Q: What does M06-SX give for Ag₂BiPO₆ [C2/m]?
A: The theoretical direct band gap is 2.203 eV.

Q: What does HSE06 give for YSi3 [Pm-3m]?
A: The heat of formation is -0.2 eV/atom.

Q: What does MACE-MPA-0 (machine-learned potential) give for PdPt₂ intermetallic [C2/m]?
A: The heat of formation is 0.0 eV/atom.

Task: estimate the HSEsol result for a two-dimensional crystal of GaB₃N₂P₂ (uniaxially strained in-plane by +2%, normal to a shortest lattice vector, remaining dimensions unchanged) (remark: doubtful).
Answer: electron affinity χ 3.3 eV